formula, system, functional, remark, result
low-density a-InGaZnO4 (ρ = 5.24 g/cm³), "O atom (neighbours Zn at 1.97 Å (which has 4 O), Zn at 1.98 Å (4 O), In at 2.15 Å (5 O), In at 2.22 Å (6 O); 2.53 Å from the defect) at an O vacancy (charge +1; the missing O was bonded to 2 In and 1 Zn; nearest metals In at 2.0 Å, In at 2.0 Å, Zn at 2.2 Å, Zn at 3.1 Å and Ga at 3.1 Å)", LAK on r2SCAN geometries, not checked against measurements; a learned potential made the glass; this form is never the stable one in HSE06, isotropic ¹⁷O hyperfine coupling -66.5 MHz; principal ¹⁷O hyperfine value (smallest in size) -55.6 MHz; principal ¹⁷O hyperfine value (middle in size) -55.9 MHz; principal ¹⁷O hyperfine value (largest in size) -88.0 MHz
methylated a-SiO2 (SiOCH model) with 2.8 Si-CH3 and 1.4 OH per nm², "tricarbonyl(trimethylenemethane)ruthenium adsorbed on a full inhibitor layer of HCOOH (bound by HCOOH + OH* → CHO2* + H2O; 1.4 per nm²), 1.45 nm² supercell", ωB97M-V//r2SCAN+rVV10, not checked against measurements; one patch of a glass that a learned potential made; the slab may have a lower form, molecular adsorption energy (negative if bound) -0.56 eV
clean Mo(110) surface, "surface Mo atom (bonded to 10 Mo, and to C of the adsorbate; level with the adsorbate-free surface's top heavy atom; one of 2 alike) beside the adsorbed product of the step OMe* → O* + CH3* (earlier: OMe is adsorbed alone), surface concentration Γ = 0.89 nm⁻²", RPBE ΔSCF on r2SCAN+rVV10 geometries, the product may have lower forms, "core-level Mo 3d5/2 binding energy (from the Fermi level, calibrated to one measured line) 227.75 eV; core-level Mo 3d5/2 binding-energy shift (relative to the substrate's own line) -0.15 eV"
the reaction CH3OH* → CH3* + OH* on Ru(10-15), -, harmonic transition-state theory on rev-vdW-DF2, "this method missed its lab check on barriers; a lower path, on which other bonds change too, may exist", "log10 of the forward rate constant in s⁻¹ (200 °C) 1.6; log10 of the forward rate constant in s⁻¹ (300 °C) 3.5; log10 of the forward rate constant in s⁻¹ (400 °C) 4.9; log10 of the backward rate constant in s⁻¹ (300 °C, per site at unit coverages) -9.1; log10 of the reaction probability per collision from the gas (300 °C) -4.1"
m-HfO2, "Li replacing Hf (LiHf), charge -2, spin 1/2, about C1 symmetry, nucleus: Li with 5 O at 1.93 to 2.27 Å, part of the defect, 2.18 Å from the atom with the most spin", DD-PBE0 on HSE06 geometries, this charge is never the stable one, isotropic ⁷Li hyperfine coupling a -1.69 MHz; axial ⁷Li hyperfine coupling b (A∥ = a + 2b) 2.13 MHz; quadrupole coupling eQVzz/h of ⁷Li -0.08 MHz; net spin on the atom (in its Voronoi cell) -0.003 electrons
c-Si, "Si vacancy adjacent to an interstitial H atom (Va_Si–H_i), net spin moment: 1 μB for charge 0, 2 μB for charge -1", r²SCAN, "the spin is unsure; the carrier changes its orbital on the way; from an extrapolated curve; such barriers missed their lab check, and real ones can be far lower", classical capture barrier from the configuration-coordinate curves (electron capture at charge 0) 0.00 eV; classical capture barrier from the configuration-coordinate curves (hole capture at charge -1) 0.31 eV